First-principles data

We ran DFT-HSE06 on lithium in an interstitial position neighboring scandium at the hafnium position in monoclinic hafnium oxide (charge +1, spin 1/2, about C1 symmetry, nucleus: Hf with 7 O at 2.04 to 2.21 Å, 2.21 Å from the atom with the most spin) (remark: the isotropic part lacks core polarization) and found that its Hf-177 isotropic HFCC is -13.5 MHz and its dipolar ¹⁷⁷Hf hyperfine coupling constant T (A∥ = a_iso + 2T) is -0.55 MHz.